Simulation summary

formula  method  remark  segregation energy from the Cu lattice interior, most stable bulk site as reference (negative = stable segregation) [eV]
Al diffusion along the Σ5(210)[001] STGB in fcc Cu  GGA-PBEsol  the same calculation in r2SCAN missed its lab check  -0.20